Crystal  Space group  Theory  K0 [GPa]
Ba3Ti2O7  Fmm2  r²SCAN  101